Calculated properties

An O atom (bonded to 1 In and 2 Ga; 3.59 Å from the defect) at interstitial H (charge -1; as a hydroxyl; nearest metals Ga at 2.4 Å, Zn at 2.6 Å, In at 2.8 Å, Ga at 3.1 Å and Zn at 3.3 Å) in InGaZnO4 in the amorphous state was studied in r²SCAN (remark: such values missed their lab check; a learned potential made the glass; metals trap two of the electrons, and in HSE06 such forms are almost never as stable as charge +1; includes a lasting rearrangement of the glass), where its ¹⁷O QCC (C_Q) equals 4.65 MHz and its electric field gradient asymmetry parameter equals 0.78.
Within HSE06 on r²SCAN geometries, an O atom (bonded to 1 Ga and 2 Zn; 2.82 Å from the defect) at interstitial H (charge -1; as H on metal; nearest metals Zn at 1.6 Å, Ga at 2.6 Å, Zn at 2.6 Å, Zn at 3.0 Å and Ga at 3.1 Å) in amorphous Ga-Zn-O with Ga:Zn = 1:1 (remark: such values missed their lab check; a learned potential made the glass; usually not the lowest form at this charge) is found to have a ¹⁷O QCC (C_Q) of 4.43 MHz.